DFT results

[r²SCAN+rVV10] monoclinic Ba3As14 (010)/tetragonal CaO2 (001) interface: work of separation = 0.90 J/m², shortest distance across = 1.76 Å, interface dipole = 1.37 eV
[r²SCAN+rVV10] Fd-3m HfW2(111) on Cmcm CaTi2O4(001): work of separation = 3.29 J/m², shortest distance across = 2.07 Å, contact potential = 0.95 eV